Simulation summary

| Formula | System | Functional | Remark | Local spin population from Voronoi analysis [electrons] |
|---|---|---|---|---|
| 4H-SiC | titanium at the silicon position next to a carbon interstitial (Ti_Si–C_i), 4H polytype, charge -1, spin 1/2, on the quasi-cubic site of Si, about Cs symmetry, nucleus: C with 1 C at 1.38 Å, 1 Si at 1.71 Å and 1 Ti at 1.91 Å, part of the defect and with the most spin | r²SCAN on HSE06 geometries | - | 0.487 |
| monoclinic HfO2 | yttrium at the hafnium position next to yttrium at the hafnium position (Y_Hf–Y_Hf), charge -1, spin 1/2, about C1 symmetry, nucleus: Hf with 7 O at 2.05 to 2.21 Å, 2.09 Å from the atom with the most spin | PBEsol on HSE06 geometries | a lower, rearranged state exists | -0.013 |